Calculated properties

Compound	Space group	System	Method	Remark	Result	measured
LaY2Sn	P4/mmm	-	WC	-	density of states within about 0.2 eV of the Fermi level 1.385 states/eV per atom	-
VNi	Cmmm	-	hybrid DFT (HSE06)	doubtful: it relaxed to a cell whose proportions differ from the given one's by over 8%; without LO-TO splitting	highest zone-center phonon 310 cm⁻¹	-
anti-ThCr2Si2-type Er2BiO2	-	-	DFT-PBEsol	-	density of states within about 0.2 eV of the Fermi level 2.309 states/eV per atom; spin polarisation near the Fermi level -94.42 %; largest spin moment on one atom 2.715 μB	-
Sn2GeSi9	P3m1	-	hybrid DFT (HSE06)	-	shear modulus (Hill average) 53.41 GPa; Young's modulus (Hill average) 131.6 GPa; elastic constant C11 156.7 GPa; elastic constant C12 50.45 GPa; elastic constant C13 31.93 GPa; elastic constant C33 195.1 GPa	-
YCu4Si2	I4/mmm	-	DFT (r2SCAN)	-	density of states within about 0.2 eV of the Fermi level 0.284 states/eV per atom	-
Al3P2As	I-4m2	+3% biaxial strain parallel to (001)	DFT (r2SCAN)	-	strain normal to the (001) plane -3.013 %	-
NaLuO2	P63/mmc	at 2 GPa	DFT-PBEsol	without LO-TO splitting	highest zone-center phonon 514 cm⁻¹	-
Pt2Ge3SeTe4	Imm2	-	hybrid DFT (HSE06)	-	calculated band gap 0.00 eV	-
Hf2ZrTiS4Se4	P1	-	r²SCAN+rVV10	-	volume 23.1 Å³ per atom	-
hexagonal lanthanum oxide	P-3m1	+2.4% biaxial strain parallel to (10-10)	DD-r²SCANH	-	calculated smallest direct gap 6.131 eV	La2O3 (C-form, Ia-3): optical gap = 5.6 eV (film, onset of strong absorption, UV absorption edge)
BeCdSeTe	Pmm2	-	PET-MAD-S 1.6 (machine-learned potential)	-	volume 25.4 Å³ per atom	-
HgCdZn6Se8	P-42m	-	DFT (r2SCAN)	-	volume 24.2 Å³ per atom	-